Calculated properties

PBE predicts that HfSnTe2Se2 (C2) has a volume of 38.4 Å³/atom. LAK gives Sr2CuCoO6 (P4/mmm) a magnetic moment of 0.31 μB/atom.